DFT results

According to TASK, an O interstitial defect near the SiO2–GaN(1-100) interface (depth of 0.5 Å in amorphous SiO2 from interface 1, 2 Si neighbor(s) in charge state 0, 2 Si neighbor(s) in charge state -2) (remark: one site in one model; a metastable level in HSE06; the defect moves or rebonds away from this site; the same calculation in HSE06 missed its lab check) has a thermodynamic charge transition level ε(0/-1) referenced to the GaN valence band maximum of 2.64 eV.